Calculated properties

r2SCAN+rVV10 predicts that the band of the O-H stretch of hydrogen-bonded OH bonded to Si (one mode per cell) at the reacting site after the step Hf-O-H* + Hf(NMe2)4 → Hf-O-Hf(NMe2)3* + HNMe2 (earlier: HfCl4 binds at O-H and loses Cl as HCl, then H2O replaces the grafted group's Cl with OH, releasing HCl (three times)) on hydroxylated α-cristobalite SiO2(101) (single silanols, 4.9 OH/nm²) (1.6 nm² cell) (remark: not checked against measurements; the product may have lower forms) has an IR intensity per cell with the field normal to the surface of 1200 km/mol.